Simulation summary

harmonic transition-state theory on RPBE//rev-vdW-DF2 gives the reaction MoO2Cl2* → MoOCl2* + O* on Si-terminated tetragonal MoSi2(112) precovered with 6.5 CH3 per nm² (1.24 nm² cell) (remark: the surface itself rearranges; the layer rearranges into a higher form than its reference, and a lower one may exist; it may split as it lands; the layer has a lower arrangement that the search missed; may include a further rebuilding of the surface; may be too fast, as any rise to the separated fragments isn't counted) a log10 of the rate constant of the forward reaction in s⁻¹ at 200 °C of 7.1, a log10 of the rate constant of the forward reaction in s⁻¹ at 300 °C of 8.1 and a log10 of the rate constant of the forward reaction in s⁻¹ at 400 °C of 8.8.
harmonic transition-state theory on rev-vdW-DF2 predicts that the decomposition of AlCl3* to AlCl2* + Cl* over Al/Ni-terminated NiAl(110) in the presence of coadsorbed CH2CHCH2 (3.2 nm⁻²) (0.94 nm² cell) (remark: this method missed its lab check on clean surfaces' barriers; the surface itself rearranges; may be too fast, as any rise to the separated fragments isn't counted) has a log10 of the rate constant of the forward reaction in s⁻¹ at 200 °C of 6.8, a log10 of the rate constant of the forward reaction in s⁻¹ at 300 °C of 7.8 and a log10 of the rate constant of the forward reaction in s⁻¹ at 400 °C of 8.5.
harmonic transition-state theory on r2SCAN+rVV10//rev-vdW-DF2 predicts that the reaction Ir(C2H4)2(acac)* → Ir(C2H4)2* + acac* on Ir(111) precovered with 2.5 acac per nm² (1.61 nm² cell, acac: acetylacetonate) (remark: the same calculation in rev-vdW-DF2 missed its lab check on clean surfaces' barriers; the barrier may be far too high, as the path may not begin at the reactant's lowest pose; may be too fast, as any rise to the separated fragments isn't counted) has a log10 of the rate constant of the forward reaction in s⁻¹ at 200 °C of -1.9, a log10 of the rate constant of the forward reaction in s⁻¹ at 300 °C of 0.0, a log10 of the rate constant of the forward reaction in s⁻¹ at 400 °C of 1.4 and a log10(reaction probability per collision from the gas) at 300 °C, site blocking by the layer ignored of -9.1.
harmonic transition-state theory on rev-vdW-DF2 gives the reaction Cu(hfac)(cod)* → Cu(hfac)* + cod* on Al-terminated θ-CuAl2(001) precovered with 1.6 hfac per nm² (1.83 nm² cell, cod: 1,5-cyclooctadiene, hfac: hexafluoroacetylacetonate) (remark: this method missed its lab check on clean surfaces' barriers; the surface itself rearranges; the layer rearranges into a higher form than its reference, and a lower one may exist; an adsorbed state may be short-lived; it may split as it lands; the barrier may be far too high, as the path may not begin at the reactant's lowest pose; may be too fast, as any rise to the separated fragments isn't counted; further bonds break past the saddle) a log10 of the rate constant of the forward reaction in s⁻¹ at 200 °C of -0.5, a log10 of the rate constant of the forward reaction in s⁻¹ at 300 °C of 2.0 and a log10 of the rate constant of the forward reaction in s⁻¹ at 400 °C of 3.7.
harmonic transition-state theory on rev-vdW-DF2 predicts that the reaction Ru(CH2CHCHCH2)(PhEt)* → Ru(CH2CHCHCH2)* + PhEt* on Ru(10-15) precovered with 5.9 O per nm² (1.69 nm² cell, PhEt: ethylbenzene) (remark: this method missed its lab check on clean surfaces' barriers; the layer rearranges into a higher form than its reference, and a lower one may exist; the search may have missed a lower arrangement of the layer; a lower path, on which other bonds change too, may exist; only an estimate, as no saddle converged; may be too fast, as any rise to the separated fragments isn't counted) has a log10 of the rate constant of the forward reaction in s⁻¹ at 200 °C of 7.2, a log10 of the rate constant of the forward reaction in s⁻¹ at 300 °C of 8.1, a log10 of the rate constant of the forward reaction in s⁻¹ at 400 °C of 8.8 and a log10(reaction probability per collision from the gas) at 300 °C, site blocking by the layer ignored of 0.0.
harmonic transition-state theory on RPBE//rev-vdW-DF2 predicts that the reaction SiClF2* → SiClF* + F* on Si-terminated HfSi(210) (axes b < c < a) has a log10 of the rate constant of the forward reaction in s⁻¹ at 200 °C of 10.1, a log10 of the rate constant of the forward reaction in s⁻¹ at 300 °C of 10.6, a log10 of the rate constant of the forward reaction in s⁻¹ at 400 °C of 11.0 and a log10 k_b (s⁻¹ per site, unit coverages) at 300 °C of 8.9.
harmonic transition-state theory on r2SCAN+rVV10//rev-vdW-DF2 gives the reaction SiH3N(CH3)2* → N(CH3)2* + SiH3* on Si-terminated CoSi2(111) precovered with 3.6 N(CH3)2 per nm² (1.12 nm² cell) (remark: the same calculation in rev-vdW-DF2 missed its lab check on clean surfaces' barriers; the barrier may be too high, as the path starts above the reactants' lowest state; the layer rearranges into a higher form than its reference, and a lower one may exist; the path may rise further; a lower path may have been missed; only an estimate, as no saddle converged; may be too fast, as any rise to the separated fragments isn't counted) a log10 of the rate constant of the forward reaction in s⁻¹ at 200 °C of -8.1, a log10 of the rate constant of the forward reaction in s⁻¹ at 300 °C of -4.7, a log10 of the rate constant of the forward reaction in s⁻¹ at 400 °C of -2.3 and a log10(reaction probability per collision from the gas) at 300 °C, site blocking by the layer ignored of -17.0.
harmonic transition-state theory on r2SCAN+rVV10//rev-vdW-DF2 gives the reaction Ta(N(CH3)2)5(NH)* → Ta(HN(CH3)2)(N(CH3)2)4N* on N-terminated ε-TaN(10-11) (remark: the same calculation in rev-vdW-DF2 missed its lab check on barriers; only an estimate, as no saddle converged) a log10 of the rate constant of the forward reaction in s⁻¹ at 200 °C of 1.4, a log10 of the rate constant of the forward reaction in s⁻¹ at 300 °C of 3.7, a log10 of the rate constant of the forward reaction in s⁻¹ at 400 °C of 5.3 and a log10 of the reverse rate constant in s⁻¹ at 300 °C of 2.8.
harmonic transition-state theory on optB88-vdW//rev-vdW-DF2 gives the dissociation of adsorbed HCOOH into adsorbed CHOH and O on Rh(111) at an EtCp precoverage of 1.9 nm⁻² (1.57 nm² cell) (remark: the same calculation in rev-vdW-DF2 missed its lab check on clean surfaces' barriers) a log10 of the rate constant of the forward reaction in s⁻¹ at 200 °C of 3.1, a log10 of the rate constant of the forward reaction in s⁻¹ at 300 °C of 4.7, a log10 of the rate constant of the forward reaction in s⁻¹ at 400 °C of 5.8 and a log10 k_b (s⁻¹ per site, unit coverages) at 300 °C of 7.4.
harmonic transition-state theory on rev-vdW-DF2 gives the reaction Ti(N(CH3)2)2Cl2* → Ti(N(CH3)2)Cl2* + N(CH3)2* on Al-terminated Al3Ti(110) precovered with 7.1 CH3 per nm² (1.4 nm² cell) (remark: this method missed its lab check on clean surfaces' barriers; an adsorbed state may be short-lived; the layer has a lower arrangement that the search missed; the layer rearranges into a higher form than its reference, and a lower one may exist; the search may have missed a lower arrangement of the layer; the layer is metastable; only an estimate, as no saddle converged; may be too fast, as any rise to the separated fragments isn't counted) a log10 of the rate constant of the forward reaction in s⁻¹ at 200 °C of -23.1, a log10 of the rate constant of the forward reaction in s⁻¹ at 300 °C of -17.4 and a log10 of the rate constant of the forward reaction in s⁻¹ at 400 °C of -13.4.
harmonic transition-state theory on RPBE//rev-vdW-DF2 gives the reaction CH2CH* → C2H2* + H* on Al/Rh-terminated RhAl(110) precovered with 15.8 Al per nm² (1.01 nm² cell) (remark: the surface itself rearranges) a log10 of the rate constant of the forward reaction in s⁻¹ at 200 °C of 2.7, a log10 of the rate constant of the forward reaction in s⁻¹ at 300 °C of 4.6, a log10 of the rate constant of the forward reaction in s⁻¹ at 400 °C of 5.9 and a log10 k_b (s⁻¹ per site, unit coverages) at 300 °C of 7.9.
harmonic transition-state theory on RPBE//rev-vdW-DF2 predicts that the reaction cyclo[CCCHCHCH]* → CHCHCHCC* on Al/Cu-terminated η2-CuAl(001) (axes b < c < a) has a log10 of the rate constant of the forward reaction in s⁻¹ at 200 °C of -5.6, a log10 of the rate constant of the forward reaction in s⁻¹ at 300 °C of -2.3 and a log10 of the rate constant of the forward reaction in s⁻¹ at 400 °C of 0.1.